crystal & case & theory & remark & result \\
\hline
amorphous Si51B32Ge17 oxide & - & r2SCAN+rVV10 & a learned potential made the glass; the cells have voids & harmonic heat capacity (500 K) 0.915 J/(g K); harmonic heat capacity (600 K) 0.978 J/(g K) \\
a-Al$_2$O$_3$ & point defect $\mathrm{Te_{Al}}$, site-to-site average & HSE06 hybrid DFT & this method failed its lab check; a learned potential made the glass & transition level above valence band (+3/+1) 0.65 eV; transition level below conduction band (+3/+1) 4.82 eV \\
a-Si$_{26.4}$Al$_{9.3}$O$_{59.1}$N$_{5.1}$ & - & r2SCAN+rVV10 & a learned potential made the glass & electronic dielectric constant 2.35; static dielectric constant 4.87 \\
a-HfSiO$_4$ & point defect $\mathrm{C_{O}}$, mean of the sampled sites, Fermi energy at the valence band edge, μ$_C$ from graphite, other μ from molecular O$_2$ & r2SCAN meta-GGA & the same calculation in HSE06 failed its lab check; a learned potential made the glass & formation energy (charge +2) 3.87 eV; formation energy (charge +1) 5.69 eV; formation energy (charge 0) 8.01 eV; formation energy (charge -1) 10.55 eV; formation energy (charge -2) 13.33 eV \\
amorphous Ta40Si39Hf21 oxide & - & r2SCAN+rVV10 & a learned potential made the glass & Cahill-Pohl minimum thermal conductivity at 300 K 0.77 W/(m K); Cahill-Pohl minimum thermal conductivity at high temperature 0.83 W/(m K); longitudinal speed of sound 4.13 km/s; transverse speed of sound 2.32 km/s \\
amorphous Sb13As6Ge6Se75 & - & r2SCAN+rVV10 & a learned potential made the glass & mean Born charge (As) 1.72 e; mean Born charge (Ge) 2.55 e; mean Born charge (Sb) 2.83 e; mean Born charge (Se) -0.82 e \\
a-Hf$_{19.7}$Ti$_{7.1}$Si$_{3.7}$Y$_{3.4}$O$_{66.1}$ & - & r2SCAN+rVV10 & a learned potential made the glass & mean Born charge (Hf) 4.99 e; mean Born charge (O) -2.39 e; mean Born charge (Si) 3.64 e; mean Born charge (Ti) 4.61 e; mean Born charge (Y) 4.00 e \\
a-Zn$_{30.4}$Ga$_{15.7}$O$_{53.9}$ & - & r2SCAN+rVV10 & a learned potential made the glass; this method failed its lab check; its conductivities tend to be low & Allen-Feldman thermal conductivity (100 K) 0.463 W/(m K); Allen-Feldman thermal conductivity (150 K) 0.588 W/(m K); Allen-Feldman thermal conductivity (200 K) 0.669 W/(m K); Allen-Feldman thermal conductivity (250 K) 0.724 W/(m K); Allen-Feldman thermal conductivity (400 K) 0.807 W/(m K); Allen-Feldman thermal conductivity (500 K) 0.832 W/(m K) \\
amorphous Hf50Lu39Si11 oxynitride with 47% N & - & r2SCAN+rVV10 & a learned potential made the glass & mean Born charge (Hf) 4.63 e; mean Born charge (Lu) 3.69 e; mean Born charge (N) -3.09 e; mean Born charge (O) -2.55 e; mean Born charge (Si) 3.29 e \\
amorphous Hf80Ti13Ta7 oxide & - & r2SCAN meta-GGA & a learned potential made the glass & static dielectric constant 19.837 \\
amorphous Ge17Sb11Te72 & - & r2SCAN+rVV10 & a learned potential made the glass & density 5.55 g/cm³ \\
iron-silicon-boron metallic glass (79 at.% Fe, 10 at.% Si and 11 at.% B) & - & r2SCAN meta-GGA & a learned potential made the glass & harmonic heat capacity (500 K) 0.491 J/(g K); harmonic heat capacity (600 K) 0.499 J/(g K) \\
a-Ga$_{19.2}$Zn$_{15.9}$Ge$_{6.7}$O$_{58.2}$ & - & r2SCAN meta-GGA & a learned potential made the glass & static dielectric constant 11.913 \\
amorphous Ge29Se66S5 & - & r2SCAN meta-GGA & a learned potential made the glass & static dielectric constant 8.082 \\
amorphous germanium-selenium-sulfur (28 at.% Ge, 53 at.% Se and 19 at.% S) & - & r2SCAN+rVV10 & a learned potential made the glass & density 3.766 g/cm³; Young's modulus 13.585 GPa; mean coordination 2.560; mean bond length 2.334 Å; formation energy -0.191 eV/atom \\
a-Hf$_{20.2}$Sc$_{5.8}$Zr$_{5.1}$Si$_{3.1}$O$_{65.7}$ & - & r2SCAN+rVV10 & a learned potential made the glass; this method failed its lab check; its conductivities tend to be low & Allen-Feldman thermal conductivity at 300 K 0.830 W/(m K); thermal diffusivity at 300 K 0.335 mm²/s \\